compound & case & functional & remark & result \\
\hline
reaction RuCp2* → Ru(cyclo[CCHCHCHCH])(Cp)* + H* on Ru(0001) precovered with 7.5 NH per nm² & 1.59 nm² surface supercell & RPBE//rev-vdW-DF2 & it binds differently on the clean surface & transition-state destabilisation relative to the clean surface, both energies referenced to the gas (positive = less stable) 0.78 eV \\
gas-phase reaction cyclo[C(CH3)CH2CH2CH2CH2CH] → cyclo[C(CH3)CCHCH2CH2CH2] + H2 & - & rev-vdW-DF2//PBE0-D3(BJ) & not checked against measurements & ΔH$_{rxn}$ at 298 K 263.2 kJ/mol \\
antipolar orthorhombic Pbca ZrO$_{2}$ with cation fractions of 6.25% lanthanum and 6.25% tantalum & zero external stress, random alloy modelled by one Zr$_{28}$La$_{2}$Ta$_{2}$O$_{64}$ SQS & HSE06 on r2SCAN+rVV10 geometries & not checked against measurements & highest occupied state relative to that of the ferroelectric Pca2_1 phase (anion alignment) -0.05 eV; conduction band edge relative to that of the polar Pca21 phase, with levels aligned at the anions -0.15 eV \\
gaseous FeI(CO)2 & name: dicarbonyliodoiron & ωB97X-D3(BJ) & - & Hirshfeld atomic charge of Fe 0.16 e; Hirshfeld atomic charge of I -0.28 e; Hirshfeld charge q(CO) of each carbonyl ligand 0.06 e; Fe Hirshfeld spin population 2.89; I Hirshfeld spin population 0.12; Hirshfeld spin population per carbonyl ligand -0.01 \\